{"formula": "H3 K1 S2", "sg": "Cmc21, orthorhombic", "xc": "HSE06", "calculated least direct gap [eV]": 4.77, "calculated band gap with spin-orbit coupling [eV]": 4.76}
{"formula": "C8H6BrCl3O", "sg": "P-1, triclinic", "xc": "HSE06", "calculated least direct gap [eV]": 4.72, "calculated band gap with spin-orbit coupling [eV]": 4.70}
{"formula": "CmTaO4", "sg": "P2/c", "xc": "HSE06", "calculated least direct gap [eV]": 5.41, "calculated band gap with spin-orbit coupling [eV]": 4.71}
{"formula": "Ba1 F4 Fe1", "sg": "Cmc21, orthorhombic", "xc": "r²SCAN+U", "calculated least direct gap [eV]": 3.35}
{"formula": "Cu2 Na3 O6 Sb1", "sg": "C2/m, monoclinic", "xc": "r2SCAN", "calculated least direct gap [eV]": 1.58, "calculated band gap with spin-orbit coupling [eV]": 1.51}
{"formula": "Cl8 Ge2 Mn1 Pb1", "sg": "P-1, triclinic", "xc": "HSE06", "calculated least direct gap [eV]": 4.17, "calculated band gap with spin-orbit coupling [eV]": 3.58}
{"formula": "CsU2(PO4)3", "sg": "P21/c", "xc": "HSE06", "calculated least direct gap [eV]": 3.18}
{"formula": "At4 In1 Tl3", "sg": "I4/mmm, tetragonal", "xc": "HSE06", "calculated least direct gap [eV]": 1.38, "calculated band gap with spin-orbit coupling [eV]": 0.84, "calculated least direct gap with spin-orbit coupling [eV]": 0.84}
{"formula": "Er1 N6 Tm5", "sg": "C2/m, monoclinic", "xc": "HSE06", "remark": "4f levels left out", "calculated least direct gap [eV]": 1.55}
{"formula": "Au1 Cl5 Fr2", "sg": "I4mm, tetragonal", "xc": "r²SCAN+rVV10", "calculated least direct gap [eV]": 1.31, "calculated band gap with spin-orbit coupling [eV]": 1.03, "calculated least direct gap with spin-orbit coupling [eV]": 1.30}
{"formula": "F7 Fe1 Sr2", "sg": "P21/c, monoclinic", "xc": "HSE06", "calculated least direct gap [eV]": 5.44}
{"formula": "C12H11N3OS", "sg": "P-1, triclinic", "xc": "HSE06", "calculated least direct gap [eV]": 2.95, "calculated band gap with spin-orbit coupling [eV]": 2.76}
{"formula": "C32H36Al2Cl2CrN2S2", "sg": "P-1, triclinic", "xc": "HSE06", "calculated least direct gap [eV]": 3.79}
{"formula": "BaCuTiS3", "sg": "Cmcm", "xc": "HSE06", "calculated least direct gap [eV]": 2.08}
{"formula": "Ni2TeO6", "sg": "P42/mnm", "xc": "HSE06", "calculated least direct gap [eV]": 0.77}
{"formula": "CH5FO4PSc", "sg": "P212121", "xc": "HSE06", "calculated least direct gap [eV]": 7.02, "calculated band gap with spin-orbit coupling [eV]": 7.02}